Simulation summary

Q: What does PBEsol on HSE06 geometries give for Ca on Ga's site next to Ca on Ga's site in wurtzite GaN in P63mc (charge -1, spin 1/2, about Cs symmetry, nucleus: Ga with 4 N at 1.94 to 1.95 Å, 4.49 Å from the atom with the most spin, mean of 2 alike)?
A: The e²qQ/h for ⁶⁹Ga is -3.22 MHz and the N↑ − N↓ in the atom's Voronoi cell is 0.000 electrons.